Task: estimate the DFT-r2SCAN result for ordered TiSi0.5Ge0.5 [Pmc2_1].
Answer: formation energy -0.71 eV/atom

Task: estimate the PBEsol+DMFT result for Co10 Nb1 Ti1 [P312] (at 1.5 GPa).
Answer: calculated E_gap 0.00 eV

Q: What does DFT-PBEsol give for TaV3Co4Ge4 [Cm]?
A: The calculated E_gap is 0.00 eV.

Q: What does BLYP give for Al3 Co1 Ir1 Ni1 Zr3 [P-6]?
A: The electronic DOS in a window of about ±0.2 eV centered on the Fermi energy is 0.527 states/eV per atom.